Computed values

Eu5O4(SeO3)2Br3 [C2/m] by r2SCAN -> average Bader charge of Eu 2.08 e, average Bader charge of Se 2.10 e, average Bader charge of Br -0.72 e, average Bader charge of O -1.25 e
YAg3Te3 [R-3] by r²SCAN+rVV10 -> average Bader charge of Ag 0.15 e, average Bader charge of Y 1.84 e, average Bader charge of Te -0.76 e
Lu4NiGa12 [Im-3m] by r2SCAN -> average Bader charge of Lu 1.49 e, average Bader charge of Ni -0.50 e, average Bader charge of Ga -0.45 e
In2GaSnSe6 [C2/c] by r²SCAN+rVV10 -> average Bader charge of In 1.18 e, average Bader charge of Ga 1.05 e, average Bader charge of Sn 1.09 e, average Bader charge of Se -0.75 e
CrN [Pmmn] by r2SCAN -> average Bader charge of Cr 1.45 e, average Bader charge of N -1.45 e
C10H12N2O5S [P21] by r²SCAN+rVV10 -> average Bader charge of C 0.32 e, average Bader charge of H 0.24 e, average Bader charge of O -1.31 e, average Bader charge of N -1.35 e, average Bader charge of S 3.15 e
BaAg2Sn [R-3m] by r2SCAN -> average Bader charge of Ba 1.29 e, average Bader charge of Ag -0.45 e, average Bader charge of Sn -0.40 e
NiZn2 [Cmcm] by r2SCAN -> average Bader charge of Ni -0.29 e, average Bader charge of Zn 0.15 e